Calculated properties

Within DFT (PBE), Y2ScInN4 (space group P2/m) (-0.5% biaxial strain in the (010) plane) is found to have a theoretical Eg^dir of 0.767 eV.